DFT results

* GeH₄ in I4₁/amd: r2SCAN+rVV10 calculated bandgap 0.00 eV
* Fe₈Ir₃Al in Imm2: r2SCAN maximum local moment m_max 3.12 Bohr magnetons, magnetization 1.89 T, magnitude of the spin polarisation of the Fermi-level density of states 23 %, energy of the lowest non-ferromagnetic order relative to the ferromagnetic state 66.9 meV per magnetic atom
* Sr₂Fe(CN)₂ in I4/mmm: r2SCAN enthalpy of formation -0.50 eV per atom
* Rb₂NaTlCl₆ in Fm3̄m: r2SCAN+rVV10 calculated density 3.54 g/cm^3, energy above the convex hull of competing phases 14 meV per atom, cohesive energy (E_coh) 3.07 eV per atom
* CsSr₂H₅ in I4/mcm: r2SCAN enthalpy of formation -0.51 eV per atom
* tetragonal BiOBr: r2SCAN+D4 enthalpy of formation -1.28 eV per atom [measured: formation enthalpy = -297 kJ/mol]
* VCrAs2 in Pmn21: PBEsol cell volume per atom 14.2 A^3/atom
* K₂SnAs₂ in Ibam: r2SCAN+rVV10 calculated density 3.48 g/cm^3, energy above the convex hull of competing phases 14 meV per atom, cohesive energy (E_coh) 2.82 eV per atom
* AgCuSiS₃ in Cc: r2SCANh calculated bandgap 2.54 eV
* Cu₁₃Ti₅Se₁₆ in Fmm2: r2SCAN+rVV10 cell volume per atom 20.9 A^3/atom
* Y2Pd2In in P4/mbm: r2SCAN cell volume per atom 22.0 A^3/atom
* K₃MgH₅ in I4/mcm: r2SCAN+rVV10 calculated density 1.49 g/cm^3, energy above the convex hull of competing phases 43 meV per atom, cohesive energy (E_coh) 2.12 eV per atom
* Fe₂Mo₃O₁₂ in Imm2: r2SCAN+U calculated density 2.31 g/cm^3
* AgAlO₂ in Pna2₁: r2SCAN+rVV10 calculated density 5.51 g/cm^3, energy above the convex hull of competing phases 103 meV per atom, cohesive energy (E_coh) 5.27 eV per atom
* Ba₂MgI₆ in P3̄: vdW-DF-cx calculated density 5.24 g/cm^3, energy above the convex hull of competing phases 45 meV per atom
* AcAsTe in Pnma: r2SCAN cell volume per atom 31.6 A^3/atom